First-principles data

Q: What does HSE06 give for the Pd6CuAs (100) surface [I4/mmm] (4.0 Å thick film) (remark: doubtful)?
A: The D(E) averaged from about 0.2 eV below to about 0.2 eV above EF is 0.397 states/eV per atom.

Q: What does r2SCAN give for Sr4Sb2N [I4/mmm]?
A: The a-axis lattice constant is 5.078 angstrom, the c lattice constant is 17.05 angstrom, the density is 4.594 g/cm³, the mean nearest-neighbour distance is 2.849 angstrom and the shortest nearest-neighbor distance is 2.539 angstrom.